Calculated properties

Calculations on dolomite-type CaCoC2O6 with GAM yield a maximum atom-resolved spin moment of 2.638 μ_B. With HISS, we obtain for the (001) surface of ScCu2Si (space group Cmcm) (12.6 Å film) a theoretical bandgap of 0.0 eV. Calculations on the Vac_Ag⁰ defect (5-fold site) in Ba2AuAg3Sn4 (space group P-4m2) (30 atoms/cell) with SCAN+rVV10 yield a DOS near EF (about ±0.4 eV) of 0.473 states/eV per atom. With r²SCAN, we obtain for TiMo3N4 (space group P63/mmc) a cell length a of 5.705 Å and a c-axis length of 5.606 Å. Calculations on a (0001) film of Fe2Co3 (about 8 Å thick ({111} on the underlying cubic axes), with Mn for the outermost Co) with PBEsol yield a total magnetic moment per atom of 2.4 μB/atom. Calculations on the (0 0 1) surface of AuZn (space group P213) (7.5 Å slab) with r²SCAN yield a theoretical bandgap of 0.0 eV. When bulk AuZn (CsCl type, Pm-3m) is measured, the band gap is 0 eV (a metal, no gap). With r²SCAN, we obtain for the (1 1 0) surface of HfRhCuAl (space group F-43m) (6.6 Å slab) a DOS near EF (about ±0.2 eV) of 0.513 states/eV per atom. With PBEsol, we obtain for the Vac_Pt⁰ defect (5-fold site) in La2Pt3SnSi4 (space group P-4m2) (30-atom simulation cell, with respect to the elemental phases) (remark: doubtful) a formation enthalpy of 2.0 eV. Calculations on a (11-20) surface slab of LiSn3BiTe5 (ca. 9 Å thick, in the ordered crystal's own setting, outermost Sn sites occupied by Ge) with PBEsol+D3(BJ) yield a valence band maximum below the vacuum level of 4.5 eV. With r²SCAN+rVV10, we obtain for the Y_Ca⁰ defect in CaYNi2As2 (space group P63/mmc) (36-atom simulation cell, with respect to the elemental phases) a formation enthalpy of -0.7 eV. With HSE06, we obtain for Sn6S5 (space group C2/m) (remark: doubtful: it includes the strain energy of another functional's geometry) a formation enthalpy of -0.2 eV/atom. With HSE06, we obtain for the (010) surface of Fe5Ir (space group Cmmm) (8.6 Å film) (remark: doubtful: it includes the strain energy of another functional's geometry) a surface energy σ of 2.0 J/m2. With PET-OMat-S (machine-learned potential), we obtain for Mg2BeCd3Te6 (space group P3m1) a formation enthalpy of -0.5 eV/atom. Calculations on MoPtNi6 (space group Fmmm) with PBEsol yield a DOS near EF (about ±0.4 eV) of 1.219 states/eV per atom. With r²SCAN, we obtain for Ti substituting for Hf in Hf2Ge (space group I4/mcm) (1 in 16) a substitutional energy of 0.3 eV. Calculations on a (110) surface slab of MgMnRhPt (around 9 Å in thickness) with PBEsol+DMFT yield a theoretical bandgap of 0.0 eV. With optPBE-vdW, we obtain for VPt2Si3 (space group P-4m2) a DOS near EF (about ±0.4 eV) of 0.615 states/eV per atom, a spin polarisation near the Fermi level of 54.72 % and a maximum atom-resolved spin moment of 0.769 μ_B. With PET-OMAD-S (machine-learned potential), we obtain for ordered Sn0.4Si0.2Ge0.4 (space group C2/m) a VRH shear modulus G of 18.05 GPa, a Young's modulus E in the Hill approximation of 49.52 GPa, a polycrystalline Poisson's ratio ν (Hill average) of 0.371, a longitudinal sound speed in the polycrystalline material of 3.742 km/s, a polycrystalline shear wave velocity of 1.692 km/s and an elastic Debye temperature θD of 203.9 K. With PBEsol+DMFT, we obtain for CaFe2C2 (space group Fddd) a highest long-lived on-site d-electron moment in the paramagnetic (PM) phase of 0.136 μ_B, a maximum short-time (τ = 0) d-shell moment of 1.675 μ_B and a quasi-particle mass in units of the bare band mass of 1.231. With PBEsol, we obtain for ordered PbS0.2Se0.4Te0.4 (space group Immm) an incompressibility of 50 GPa. With r²SCAN-L, we obtain for the (1 1 0) surface of Nb2RhCo (space group P4/mmm) (5.9 Å slab) (remark: doubtful: it includes the strain energy of another functional's geometry) a surface energy σ of 2.3 J/m2. With BEEF-vdW, we obtain for the Zn_Ni defect in Zr3Ni (space group Cmcm) (1 of 6 replaced) a DOS near EF (about ±0.4 eV) of 1.144 states/eV per atom. With LDA, we obtain for Ta2Nb3Te4 (space group Cm) (remark: doubtful: it includes the strain energy of another functional's geometry) a formation enthalpy of -0.3 eV/atom. Calculations on the Vac_S⁰ defect (site 1 of 2) in ordered Cs0.5Rb0.5NaS (space group P4mm) (48-atom simulation cell, with respect to the elemental phases) with r²SCAN+D4 yield a formation enthalpy of 4.8 eV.